crystal; case; functional; remark; result
bare Mo(110) surface; "Mo(CO)6 adsorbed on a full inhibitor layer of trimethoxy(propyl)silane (bound by Si(nPr)(OMe)3 → SiC5H13O2* + CH2O* + ½ H2; 2.0 per nm²), less one molecule per cell,, surface cell area 1.54 nm², p = 10 Pa"; transition-state theory on rev-vdW-DF2//r2SCAN+rVV10; "not checked against measurements; the adsorbed molecule has taken so much charge that it has all but reacted; the inhibitors move aside, over an unknown barrier; with estimated vibrations"; base-10 logarithm of the equilibrium fractional coverage of the intact adsorbate at 250 °C, without reactions 0.0
an isolated pair of neutral K atoms; lowest electronic state found, head-on collision, by centre-of-mass energy; scalar-relativistic LDA; not checked against measurements; "distance of closest approach r0 at E = 1000 eV 0.4673 Å; distance of closest approach r0 at E = 3000 eV 0.3031 Å"
gaseous Y(MeCp); name: (methylcyclopentadienyl)yttrium; ωB97M-V//ωB97X-D3(BJ); -; "Y 4d contribution to the orbital occupied by the extra electron at the optimized anion geometry 67 %; C 2p contribution to the orbital occupied by the extra electron at the optimized anion geometry 16 %; proportion of the added electron's orbital lying outside the occupied shells of the free atoms at the optimized anion geometry 17 %; root-mean-square orbital radius r_rms of the excess electron (relaxed anion) 1.9 Å"
Ge(100)-(2×1), with one OH and one H on each dimer, and every OH on the same side of the row; "band of the symmetric C-H stretch of CH3 bonded to N (mixed with the C-H stretch of CH2 bonded to C and N; 3 modes per cell) at the reacting site after the step O-H* + Hf(NEtMe)4 → O-Hf(NEtMe)3* + HNEtMe, 1.3 nm² cell"; DFT-PBEsol; "not checked against measurements; the product may have lower forms; rough, from few k-points"; IR band intensity per simulation cell (sum over both field directions parallel to the surface) 320 km/mol